DFT results

When K₃Dy₂YTe₆ [C2/m, monoclinic] is calculated with r²SCAN+rVV10 shifted to the HSE06 gap, the refractive index at long wavelengths is 2.48, the electronic permittivity is 6.17, the refractive index at 589 nm is 2.77, the birefringence at long wavelengths is 0.167, the birefringence at 589 nm is 0.295 and the onset of direct absorption at 1 per μm is 2.93 eV.
When K₂SnF₆·H₂O [Fddd, orthorhombic] is calculated with r²SCAN shifted to the HSE06 gap, the refractive index at long wavelengths is 1.39, the electronic permittivity is 1.94, the refractive index at 589 nm is 1.40, the birefringence at long wavelengths is 0.014, the birefringence at 589 nm is 0.014 and the Abbe number is 91.
We ran r²SCAN+U+rVV10 shifted to the HSE06 gap on KNiRuCl₆ [P312, trigonal] and found that its refractive index at long wavelengths is 1.87, its electronic permittivity is 3.50, its refractive index at 589 nm is 1.97, its birefringence at long wavelengths is 0.101, its birefringence at 589 nm is 0.181 and its onset of direct absorption at 1 per μm is 2.21 eV.
We ran r²SCAN shifted to the HSE06 gap on PbVOF5 [Pbcm] and found that its refractive index at long wavelengths is 1.82, its electronic permittivity is 3.30, its refractive index at 589 nm is 1.86, its birefringence at long wavelengths is 0.049, its birefringence at 589 nm is 0.053 and its Abbe number is 29.
When SrBiCuSe₃ [P2₁/m, monoclinic] is calculated with r²SCAN+rVV10 shifted to the HSE06 gap, the refractive index at long wavelengths is 2.95, the electronic permittivity is 8.68, the refractive index at 589 nm is 3.35, the birefringence at long wavelengths is 0.103, the birefringence at 589 nm is 0.237 and the onset of direct absorption at 1 per μm is 2.22 eV.
When C₁₄H₁₇NO₂ [P2₁, monoclinic] is calculated with r²SCAN+rVV10 shifted to the HSE06 gap, the refractive index at long wavelengths is 1.68, the electronic permittivity is 2.82, the refractive index at 589 nm is 1.70, the birefringence at long wavelengths is 0.055, the birefringence at 589 nm is 0.063 and the Abbe number is 36.
We ran r²SCAN shifted to the HSE06 gap on BaTi₂F₁₁ [Ima2, orthorhombic] and found that its refractive index at long wavelengths is 1.52, its electronic permittivity is 2.30, its refractive index at 589 nm is 1.54, its birefringence at long wavelengths is 0.100, its birefringence at 589 nm is 0.114 and its Abbe number is 24.
When TaS₂Br₂ [P1̄, triclinic] is calculated with r²SCAN+rVV10 shifted to the HSE06 gap, the refractive index at long wavelengths is 2.40, the electronic permittivity is 5.78, the refractive index at 589 nm is 2.54, the birefringence at long wavelengths is 0.175, the birefringence at 589 nm is 0.234 and the onset of direct absorption at 1 per μm is 2.62 eV.
We ran r²SCAN+U shifted to the HSE06 gap on SnVF5 [Immm] and found that its refractive index at long wavelengths is 1.64, its electronic permittivity is 2.70, its refractive index at 589 nm is 1.67, its birefringence at long wavelengths is 0.063, its birefringence at 589 nm is 0.069 and its Abbe number is 32.
When MgHg₃Se₄ [I4̄2m, tetragonal] is calculated with r²SCAN+rVV10 shifted to the HSE06 gap, the refractive index at long wavelengths is 2.89, the electronic permittivity is 8.35, the refractive index at 589 nm is 2.95, the birefringence at long wavelengths is 0.019, the birefringence at 589 nm is 0.007 and the onset of direct absorption at 1 per μm is 0.81 eV.
When Li₃Tl₃ZnBr₈ [R3̄m, rhombohedral] is calculated with r²SCAN+rVV10 shifted to the HSE06 gap, the refractive index at long wavelengths is 2.05, the electronic permittivity is 4.20, the refractive index at 589 nm is 2.13, the birefringence at long wavelengths is 0.130, the birefringence at 589 nm is 0.154 and the Abbe number is 18.
We ran r²SCAN+U shifted to the HSE06 gap on manganese(II) metaphosphate [C2/c, monoclinic] and found that its refractive index at long wavelengths is 1.61, its electronic permittivity is 2.59, its refractive index at 589 nm is 1.62, its birefringence at long wavelengths is 0.027, its birefringence at 589 nm is 0.028 and its Abbe number is 72. As measured, MnP2O6 (amorphous) has a refractive index of 1.577 (at 546.06 nm, melt-quenched glass).
We ran r²SCAN shifted to the HSE06 gap on Cs₂Pb(CO₃)₂ [R3̄m, rhombohedral] and found that its refractive index at long wavelengths is 1.73, its electronic permittivity is 3.01, its refractive index at 589 nm is 1.76, its birefringence at long wavelengths is 0.152, its birefringence at 589 nm is 0.165 and its Abbe number is 40.
We ran r²SCAN+rVV10 shifted to the HSE06 gap on Na₆MoAs₄ [P6₃mc, hexagonal] and found that its refractive index at long wavelengths is 2.95, its electronic permittivity is 8.72, its refractive index at 589 nm is 2.54, its birefringence at long wavelengths is 0.090, its birefringence at 589 nm is 0.314 and its onset of direct absorption at 1 per μm is 1.37 eV.
We ran r²SCAN+rVV10 shifted to the HSE06 gap on Cd₂PdBr₈ [C2/m, monoclinic] and found that its refractive index at long wavelengths is 2.67, its electronic permittivity is 7.12, its refractive index at 589 nm is 3.89, its birefringence at long wavelengths is 0.645, its birefringence at 589 nm is 1.919 and its onset of direct absorption at 1 per μm is 1.74 eV.
We ran r²SCAN+rVV10 shifted to the HSE06 gap on K₂LiEuCl₆ [Fm3̄m, cubic] and found that its refractive index at long wavelengths is 1.69, its electronic permittivity is 2.86, its refractive index at 589 nm is 1.77, its onset of direct absorption at 1 per μm is 2.52 eV, its calculated onset above band gap is 0.12 eV and its onset of direct absorption at 10 per μm is 2.67 eV.
When Cs2Sr2(CO3)3 [I213] is calculated with r²SCAN shifted to the HSE06 gap, the refractive index at long wavelengths is 1.63, the electronic permittivity is 2.66, the refractive index at 589 nm is 1.65, the Abbe number is 63, the onset of direct absorption at 1 per μm is 6.83 eV and the calculated onset above band gap is 0.34 eV.
When Rb₃K₃MgBr₈ [R3̄m, rhombohedral] is calculated with r²SCAN+rVV10 shifted to the HSE06 gap, the refractive index at long wavelengths is 1.60, the electronic permittivity is 2.56, the refractive index at 589 nm is 1.62, the birefringence at long wavelengths is 0.004, the birefringence at 589 nm is 0.004 and the Abbe number is 38.
When BiCd4O(BO3)3 [Cm] is calculated with r²SCAN shifted to the HSE06 gap + SOC, the refractive index at long wavelengths is 1.98, the electronic permittivity is 3.91, the refractive index at 589 nm is 2.03, the birefringence at long wavelengths is 0.043, the birefringence at 589 nm is 0.048 and the Abbe number is 22.
We ran r²SCAN shifted to the HSE06 gap on AgHg₃F₇ [C2/m, monoclinic] and found that its refractive index at long wavelengths is 1.75, its electronic permittivity is 3.07, its refractive index at 589 nm is 1.81, its birefringence at long wavelengths is 0.065, its birefringence at 589 nm is 0.077 and its onset of direct absorption at 1 per μm is 2.41 eV.
When NpOF [Pmmn, orthorhombic] is calculated with r²SCAN shifted to the HSE06 gap, the refractive index at long wavelengths is 2.05, the electronic permittivity is 4.20, the refractive index at 589 nm is 2.18, the birefringence at long wavelengths is 0.101, the birefringence at 589 nm is 0.145 and the onset of direct absorption at 1 per μm is 2.82 eV.
We ran r²SCAN shifted to the HSE06 gap on YZr₅O₁₂ [P1, triclinic] and found that its refractive index at long wavelengths is 2.20, its electronic permittivity is 4.83, its refractive index at 589 nm is 2.40, its birefringence at long wavelengths is 0.180, its birefringence at 589 nm is 0.472 and its onset of direct absorption at 1 per μm is 2.25 eV.
When Bi4As2Se3 [P-3m1] is calculated with r²SCAN+rVV10 shifted to the HSE06 gap, the refractive index at long wavelengths is 5.79, the electronic permittivity is 33.5, the refractive index at 589 nm is 6.44, the birefringence at long wavelengths is 0.462, the birefringence at 589 nm is 1.886 and the onset of direct absorption at 1 per μm is 0.93 eV.
When CsNaPb₂Cl₆ [R3, rhombohedral] is calculated with r²SCAN+rVV10 shifted to the HSE06 gap, the refractive index at long wavelengths is 1.89, the electronic permittivity is 3.55, the refractive index at 589 nm is 1.95, the birefringence at long wavelengths is 0.004, the birefringence at 589 nm is 0.008 and the Abbe number is 18.